At the rSCAN level, Mg8ZnCdO10 (space group R-3m) (remark: doubtful: it includes the strain energy of another functional's geometry) shows a mixing energy relative to Mg4ZnO5 and Mg4CdO5 in the R-3m structure of 1.725 meV/atom.